First-principles data

Compound & Symmetry & Method & V/N [Å3/atom] \\
\hline
Y2CuAl3 & P63/mmc & SevenNet-l3i5 (machine-learned potential) & 19.5 \\